First-principles data

Cs2Tl2V2O7 (No. 164) | DFT-r2SCAN | density-of-states mass of the electrons 3.72 mₑ | electron mass in the lightest direction 1.09 mₑ | electron mass in the heaviest direction 42.43 mₑ | electrons' distance to the next band at their edge 0.00 eV | density-of-states mass of the holes 0.78 mₑ | hole mass in the lightest direction 0.58 mₑ
zinc-blende beryllium telluride | DFT-r2SCAN | density-of-states mass of the electrons 1.051 mₑ | electron mass in the lightest direction 0.37 mₑ | electron mass in the heaviest direction 0.37 mₑ | electrons' distance to the next band at their edge 0.65 eV | density-of-states mass of the holes 1.376 mₑ | hole mass in the lightest direction 0.407 mₑ